Computed values

TiTaMnCo [F-43m] by DFT-r2SCAN -> permittivity at 633 nm (ε1) 14, permittivity at 633 nm (ε2) 28
SnLa6S5 [C2/m, monoclinic] by DFT-HSE06 -> calculated band gap with spin-orbit coupling 0.00 eV
Pd5MgLaP2 [P4/mmm, tetragonal] by DFT-r2SCAN -> quadrupole coupling size (Mg) 0.475 MHz, highest NQR line (Mg) 0.142 MHz, field gradient Vzz (P) 7.71 ×10²¹ V/m², field gradient's asymmetry (P) 0.00
InAg3F6 [P2_1/c, monoclinic] by DFT-r2SCAN -> electron effective mass 0.46 m_e
Ir3Rh3La2B4 [P2/m, monoclinic] by DFT-r2SCAN -> resistivity times mean free path along worst axis 26.1 ×10⁻¹⁶ Ω m²
Al4Au3Y2Ge [P-4m2, tetragonal] by DFT-r2SCAN -> states at the Fermi level 0.34 per eV per atom
SnMgTl2S4 [I-42m, tetragonal] by r2SCAN with spin–orbit coupling -> r2SCAN gap with the coupling 0.92 eV
Cu3P2O8 [P-3m1, trigonal] by DFT-HSE06 -> calculated least direct gap 3.93 eV
Cs4Rb2BiSb [P-6m2] by r2SCAN+rVV10 -> electrons per atom (filled shells, Bi 6p) 4.7, band centre from the valence band top (filled shells, Bi 6p) -0.39 eV, electrons per atom (filled shells, Sb 5s) 1.8, band centre from the valence band top (filled shells, Sb 5s) -7.25 eV, electrons per atom (filled shells, Sb 5p) 4.7, band centre from the valence band top (filled shells, Sb 5p) -0.43 eV
Pt2NiNb [Pmmn, orthorhombic] by DFT-r2SCAN -> elastic constant (C44) 91.8 GPa, elastic constant (C55) 79.3 GPa, elastic constant (C66) 66.2 GPa
Ag2Rb3CsSb2 [Pm, monoclinic] by r2SCAN+rVV10 -> gap slope with pressure -11.1 meV/GPa, calculated gap slope with log volume 0.20 eV, calculated least direct gap slope with log volume 0.17 eV, hydrostatic bulk modulus 18.2 GPa
Ni9Ti2Hf [P4/mmm, tetragonal] by DFT-r2SCAN -> states at the Fermi level per eV per atom of its element (Hf 5d) 0.058, states at the Fermi level per eV per atom of its element (Ti 3d) 0.27, states at the Fermi level per eV per atom of its element (Ni 3d) 0.069